Simulation summary

When Al2GeSe (I-42d) is calculated with r2SCAN meta-GGA, the Fröhlich polaron binding energy Ep (hole) is 16 meV and the electron polaron binding energy (Fröhlich model) is 13 meV. When ordered Mg₀.₅Cd₀.₅Te (R3m) is calculated with r2SCAN meta-GGA, the Fröhlich polaron binding energy Ep (hole) is 23 meV and the electron polaron binding energy (Fröhlich model) is 11 meV. We ran r2SCAN meta-GGA on cubic BaSnO₃ and found that its Fröhlich polaron binding energy Ep (hole) is 205 meV and its electron polaron binding energy (Fröhlich model) is 71 meV. We ran r2SCAN meta-GGA on CaSc2Se4 (P2/m) and found that its Fröhlich polaron binding energy Ep (hole) is 40 meV and its electron polaron binding energy (Fröhlich model) is 43 meV. We ran r2SCAN meta-GGA on InAlO₃ (P6₃/mmc) and found that its Fröhlich polaron binding energy Ep (hole) is 254 meV and its electron polaron binding energy (Fröhlich model) is 100 meV. We ran r2SCAN meta-GGA on ScAlCO (P6₃mc) and found that its Fröhlich polaron binding energy Ep (hole) is 93 meV and its electron polaron binding energy (Fröhlich model) is 87 meV. When In3AlSb4 (P-43m) is calculated with r2SCAN meta-GGA, the Fröhlich polaron binding energy Ep (hole) is 3 meV and the electron polaron binding energy (Fröhlich model) is 1 meV. When SrCaSb (I4/mmm) is calculated with r2SCAN meta-GGA, the Fröhlich polaron binding energy Ep (hole) is 20 meV and the electron polaron binding energy (Fröhlich model) is 9 meV. We ran r2SCAN meta-GGA on HfGeTe₄ (Cmc2₁) and found that its Fröhlich polaron binding energy Ep (hole) is 4 meV and its electron polaron binding energy (Fröhlich model) is 4 meV. When InGa3N4 (Cm) is calculated with r2SCAN meta-GGA, the Fröhlich polaron binding energy Ep (hole) is 86 meV and the electron polaron binding energy (Fröhlich model) is 30 meV. When SrZn2As2 (P-3m1) is calculated with r2SCAN meta-GGA, the Fröhlich polaron binding energy Ep (hole) is 13 meV and the electron polaron binding energy (Fröhlich model) is 11 meV. When Y3GaO6 (Cmc21) is calculated with r2SCAN meta-GGA, the Fröhlich polaron binding energy Ep (hole) is 331 meV and the electron polaron binding energy (Fröhlich model) is 127 meV. When boron subarsenide (B₆As) is calculated with r2SCAN meta-GGA, the Fröhlich polaron binding energy Ep (hole) is 4 meV and the electron polaron binding energy (Fröhlich model) is 3 meV. When ordered W₀.₇₅Mo₀.₂₅Se₂ (P6̄m2) is calculated with r2SCAN meta-GGA, the Fröhlich polaron binding energy Ep (hole) is 1 meV and the electron polaron binding energy (Fröhlich model) is 1 meV. When chalcopyrite In₀.₅Al₀.₅As (I4̄2d) is calculated with r2SCAN meta-GGA, the Fröhlich polaron binding energy Ep (hole) is 10 meV and the electron polaron binding energy (Fröhlich model) is 4 meV. We ran r2SCAN meta-GGA on high-temperature clinoenstatite (MgSiO₃) (C2/c) and found that its Fröhlich polaron binding energy Ep (hole) is 506 meV and its electron polaron binding energy (Fröhlich model) is 162 meV. When zinc-blende AlP is calculated with r2SCAN meta-GGA, the Fröhlich polaron binding energy Ep (hole) is 25 meV and the electron polaron binding energy (Fröhlich model) is 17 meV. We ran r2SCAN meta-GGA on CaIn2P2 (P63/mmc) and found that its Fröhlich polaron binding energy Ep (hole) is 16 meV and its electron polaron binding energy (Fröhlich model) is 15 meV. When wurtz-kesterite Cu₂ZnSiS₄ is calculated with r2SCAN meta-GGA, the Fröhlich polaron binding energy Ep (hole) is 33 meV and the electron polaron binding energy (Fröhlich model) is 13 meV. We ran r2SCAN meta-GGA on In7GaP8 (F-43m) and found that its Fröhlich polaron binding energy Ep (hole) is 13 meV and its electron polaron binding energy (Fröhlich model) is 5 meV. We ran r2SCAN meta-GGA on sulvanite Cu₃NbTe₄ and found that its Fröhlich polaron binding energy Ep (hole) is 1 meV and its electron polaron binding energy (Fröhlich model) is 2 meV. When ordered Mg₀.₂₅Zn₀.₇₅S (I4̄2m) is calculated with r2SCAN meta-GGA, the Fröhlich polaron binding energy Ep (hole) is 57 meV and the electron polaron binding energy (Fröhlich model) is 28 meV. When β-Al₂TiO₅ (Cmcm) is calculated with r2SCAN meta-GGA, the Fröhlich polaron binding energy Ep (hole) is 229 meV and the electron polaron binding energy (Fröhlich model) is 360 meV. When wurtzite-stannite Cu2CdGeS4 (Pmn21) is calculated with r2SCAN meta-GGA, the Fröhlich polaron binding energy Ep (hole) is 19 meV and the electron polaron binding energy (Fröhlich model) is 8 meV. We ran r2SCAN meta-GGA on ordered CuGaTe₁.₅Se₀.₅ (C2) and found that its Fröhlich polaron binding energy Ep (hole) is 5 meV and its electron polaron binding energy (Fröhlich model) is 2 meV. We ran r2SCAN meta-GGA on B1 MgO and found that its Fröhlich polaron binding energy Ep (hole) is 352 meV and its electron polaron binding energy (Fröhlich model) is 155 meV. When chalcopyrite Ga₀.₅Al₀.₅As (I4̄2d) is calculated with r2SCAN meta-GGA, the Fröhlich polaron binding energy Ep (hole) is 9 meV and the electron polaron binding energy (Fröhlich model) is 7 meV. When 9R-BaSiO₃ is calculated with r2SCAN meta-GGA, the Fröhlich polaron binding energy Ep (hole) is 324 meV and the electron polaron binding energy (Fröhlich model) is 151 meV. We ran r2SCAN meta-GGA on Sr2MgSb2 (Cmc21) and found that its Fröhlich polaron binding energy Ep (hole) is 20 meV and its electron polaron binding energy (Fröhlich model) is 16 meV. When wurtzite ZnS (P63mc) is calculated with r2SCAN meta-GGA, the Fröhlich polaron binding energy Ep (hole) is 47 meV and the electron polaron binding energy (Fröhlich model) is 22 meV. We ran r2SCAN meta-GGA on CuBe₂GaTe₄ (I4̄2m) and found that its Fröhlich polaron binding energy Ep (hole) is 8 meV and its electron polaron binding energy (Fröhlich model) is 8 meV. When Ba2MgB2S6 (C2/m) is calculated with r2SCAN meta-GGA, the Fröhlich polaron binding energy Ep (hole) is 103 meV and the electron polaron binding energy (Fröhlich model) is 80 meV.